Computed values

At the hybrid DFT (HSE06) level, BaLa₄Mn₅O₁₅ in C2/m, #12 shows a computed electronic band gap of 0.00 eV.
At the hybrid DFT (HSE06) level, Na₂Ca₂US₆ in C2/m, #12 shows a computed electronic band gap of 2.42 eV.
According to hybrid DFT (HSE06), CaO₃ in Aea2, #41 has a computed electronic band gap of 4.68 eV.
According to hybrid DFT (HSE06), RbKFeO₃ in P1̄, #2 has a computed electronic band gap of 2.48 eV.
At the hybrid DFT (HSE06) level, LiMg₂AlS₄ in Pmn2₁, #31 shows a computed electronic band gap of 4.95 eV.
According to hybrid DFT (HSE06), Sr₂RhN in P4/mmm, #123 has a computed electronic band gap of 0.00 eV.
At the hybrid DFT (HSE06) level, AgV2O6 in P-1 shows a computed electronic band gap of 1.62 eV.
According to r2SCAN+rVV10, CaY2ScBi4 in P2/m has a computed electronic band gap of 0.00 eV.
According to hybrid DFT (HSE06), Sb₇O₅F₁₁ in C2, #5 has a computed electronic band gap of 5.06 eV.
At the hybrid DFT (HSE06) level, CaMnCuAs2 in I-4m2 shows a computed electronic band gap of 0.00 eV.
According to hybrid DFT (HSE06), Ca₃AuIn₃Si₂ in P6̄2m, #189 has a computed electronic band gap of 0.00 eV.
According to hybrid DFT (HSE06), Rb₃MoF₈ in Cmc2₁, #36 has a computed electronic band gap of 2.22 eV.
According to hybrid DFT (HSE06), Rb₃NaIrO₆ in R3̄c, #167 has a computed electronic band gap of 1.30 eV.
According to hybrid DFT (HSE06), LaCO in C2/m has a computed electronic band gap of 4.42 eV.
At the r2SCAN+rVV10 level, K2LiP in Cmcm shows a computed electronic band gap of 1.39 eV.
According to hybrid DFT (HSE06), Rb5NdO4 in Pmmn (remark: 4f levels left out) has a computed electronic band gap of 2.97 eV.
At the hybrid DFT (HSE06) level, RbBaHgBi in F4̄3m, #216 shows a computed electronic band gap of 1.03 eV.
According to hybrid DFT (HSE06), Na2YHgF8 in P-1 has a computed electronic band gap of 2.15 eV.
According to hybrid DFT (HSE06), InGa₇N₈ in Cm, #8 has a computed electronic band gap of 2.69 eV.
At the hybrid DFT (HSE06) level, Sc6PTe5 in C2/m shows a computed electronic band gap of 0.00 eV.
According to hybrid DFT (HSE06), YRhNpO6 in P-31c has a computed electronic band gap of 2.76 eV.
According to hybrid DFT (HSE06), La₂ONBr in C2/m, #12 has a computed electronic band gap of 3.07 eV.
According to hybrid DFT (HSE06), Cs₂U₃RuO₁₂ in R3̄m, #166 has a computed electronic band gap of 1.91 eV.
In the lab, Cu2S (P21/c) shows a band gap of 1.2 eV (indirect). According to hybrid DFT (HSE06), Cu₂S in Pn3̄m, #224 has a computed electronic band gap of 2.65 eV.